We ran r²SCAN on the (100) facet of Y3Ag4Sn4 [Immm] (top layer Y3Ag4Sn4, then Y3Ag4Sn4) and found that its out-of-plane displacement of outer yttrium atoms (positive away from the slab centre) is -0.21 Å and its out-of-plane displacement of outer silver atoms (positive away from the slab centre) is -0.07 Å. We ran r²SCAN on the (011) facet of disodium calcium diphosphate [P-1] (top layer Ca, then 2 O) and found that its out-of-plane displacement of outer calcium atoms (positive away from the slab centre) is -0.98 Å. When the (110) surface of K3Pt2O4 [Cmcm] (ending in 2 K over KO2) is calculated with r²SCAN, the out-of-plane displacement of outer potassium atoms (positive away from the slab centre) is -0.10 Å. When the (103) facet of Ruddlesden-Popper Sr3Fe2O7 (top layer half a plane of FeO, then half a plane of Sr, O, half a plane of FeO and O) is calculated with r²SCAN, the out-of-plane displacement of outer iron atoms (positive away from the slab centre) is -0.14 Å and the out-of-plane displacement of outer oxygen atoms (positive away from the slab centre) is 0.25 Å. When the (110) facet of Ba9La2S12 [C2/m] (top layer S, then Ba, S, Ba, S and Ba) is calculated with r²SCAN+rVV10, the out-of-plane displacement of outer sulfur atoms (positive away from the slab centre) is -0.30 Å. We ran r²SCAN on the (20-1) surface of brannerite-type MgV2O6 [C2/m] (ending in O over V) and found that its out-of-plane displacement of outer oxygen atoms (positive away from the slab centre) is 0.00 Å. We ran r²SCAN+rVV10 on the (001) surface of K4Ge(P2S6)2 [C2/c] (ending in KS over 2 S) and found that its out-of-plane displacement of outer sulfur atoms (positive away from the slab centre) is 0.00 Å and its out-of-plane displacement of outer potassium atoms (positive away from the slab centre) is -0.27 Å. When the (010) facet of Y2V2O7 [P-1] (top layer O, then YO) is calculated with r²SCAN+U, the out-of-plane displacement of outer oxygen atoms (positive away from the slab centre) is -0.34 Å. When the (103) surface of V3Mn2Ru [P4/mmm] (ending in V3Mn2Ru over V3Mn2Ru) is calculated with r²SCAN, the out-of-plane displacement of outer manganese atoms (positive away from the slab centre) is -0.03 Å and the out-of-plane displacement of outer ruthenium atoms (positive away from the slab centre) is -0.20 Å. When the (110) facet of Zn2InPN4 [Pmn2_1] (top layer In, then N) is calculated with r²SCAN, the out-of-plane displacement of outer indium atoms (positive away from the slab centre) is -0.20 Å. When the (001) facet of ZnGeAsP [I2_12_12_1] (top layer half a plane of As, then ZnGe) is calculated with r²SCAN, the out-of-plane displacement of outer arsenic atoms (positive away from the slab centre) is 0.10 Å. When the (105) facet of ordered Ta0.2Nb0.8C [Immm] (top layer TaNb4C5, then TaNb4C5) is calculated with r²SCAN, the out-of-plane displacement of outer carbon atoms (positive away from the slab centre) is 0.05 Å, the out-of-plane displacement of outer niobium atoms (positive away from the slab centre) is -0.13 Å and the out-of-plane displacement of outer tantalum atoms (positive away from the slab centre) is -0.13 Å.